Simulation summary

amorphous SiO₂ surface with an OH density of 4.1 nm⁻², reaction O-H* + Hf(NO3)4 → O-Hf(NO3)3* + HNO3 at a full inhibitor layer of acetic acid (bound by AcOH + OH* → C2H3O2* + H2O; 3.4 per nm²), cell footprint 1.45 nm², gas pressure set to 10 Pa by transition-state theory on ωB97M-V//r2SCAN+rVV10 (remark: not checked against measurements; one patch of a glass that a learned potential made; the slab has a lower form; with estimated vibrations) → Arrhenius activation energy of the reaction from the adsorbed state at 250 °C 1.66 eV, common logarithm of the forward reaction rate coefficient (per second, from the adsorbed state) at 250 °C -2.8, log10 of the reverse rate constant in s⁻¹ at 250 °C 11.7, log10 of the reaction probability per impingement at T = 250 °C -8.8